First-principles data

PET-OMat-S (machine-learned potential) run on K4MnPtF12 [R-3m, #166] finished: volume = 16.7 Å³/atom
PBEsol run on Ca2ScNbO6 [Pmm2, #25] finished: volume = 13.1 Å³/atom